Calculated properties

Task: estimate the one-shot HSE06 on r2SCAN+rVV10 orbitals and geometries result for an unsupported (110) nanosheet comprising 2 cationic layers of t-ZrO2 (P42/nmc) (orientation given for a 3.6 × 3.6 × 5.2 Å bulk cell, each surface carrying 2 adsorbed H2O per 26 Å²) (remark: not checked against measurements; sensitive to the arrangement of H; the k-mesh can miss a band edge).
Answer: Eea relative to the bulk conduction-band edge (mean of both sides) 0.97 eV

Q: What does one-shot HSE06 on r2SCAN+rVV10 orbitals and geometries give for a freestanding (011)-oriented HfO2 thin film 8 cation layers thick, cut from the ferroelectric orthorhombic Pca2_1 phase (polar axis ∥ c, double-sided NH3 adsorption at 3 per 37 Å² per face) (remark: not checked against measurements; some molecules are loosely bound and turn easily; sensitive to the arrangement of H; the k-mesh can miss a band edge)?
A: The depth of the bulk conduction band minimum below the vacuum level of the positive polar face is -0.83 eV and the Eea relative to the bulk conduction-band edge (negatively polarised face) is 0.35 eV.

Task: estimate the one-shot HSE06 on r2SCAN+rVV10 orbitals and geometries result for a free-standing (-101) film of 8 cation layers cut from monoclinic (P21/c) Hf0.5Zr0.5O2 (Hf and Zr in alternate planes, with 2 × (O replaced by 2 F) on each face per 35 Å² cell) (remark: not checked against measurements; the k-mesh can miss a band edge).
Answer: Eea relative to the bulk conduction-band edge (mean of both sides) 4.49 eV